Lu7Ni2Te2 [Imm2] was studied in r2SCAN+rVV10, where its magnetization M equals 0.0 μB per atom. Within r²SCAN, Y2HfO5 [Pnma] is found to have a magnetization M of 0.0 μB per atom. CrB-type ScSi was studied in r²SCAN, where its magnetization M equals 0.0 μB per atom. Ta2V3Si [P63/mmc] was studied in revTPSS, where its magnetization M equals 0.0 μB per atom. Hg5Se4S [P3m1] was studied in r2SCAN+rVV10, where its magnetization M equals 0.0 μB per atom. Within r²SCAN, Lu2CoGe6 [Amm2] is found to have a magnetization M of 0.0 μB per atom. Within r²SCAN, Y3Al4 [Immm] (remark: the magnetic order is undecided) is found to have a magnetization M of 0.1 μB per atom. Within r²SCAN, MgHfIr2 [Fm-3m] is found to have a magnetization M of 0.0 μB per atom. Within HSEsol, SrZn2O3 [Cmc21] is found to have a magnetization M of 0.0 μB per atom. Within r²SCAN, Ta2Te4O13 [Pc] is found to have a magnetization M of 0.0 μB per atom. Within HSE, CuGeSiP3 [Cm] is found to have a magnetization M of 0.0 μB per atom. Within r²SCAN, Ti2NbAl [Cmcm] is found to have a magnetization M of 0.0 μB per atom.